Computed values

Mg2FeF6 (P42/mnm), temperature: 300 by r²SCAN+U -> share of the heat-carrying phonons' scattering that is by four-phonon collisions at 300 K by the Boltzmann equation in r2SCAN+U 9.4 %, free path beyond which half of the heat is carried at 300 K by the Boltzmann equation in r2SCAN+U 20.9 nm
MnAl2GeO6 (R3, No. 146), temperature: 300 by r²SCAN+U -> share of the heat-carrying phonons' scattering that is by four-phonon collisions at 300 K by the Boltzmann equation in r2SCAN+U 3.2 %, free path beyond which half of the heat is carried at 300 K by the Boltzmann equation in r2SCAN+U 75.2 nm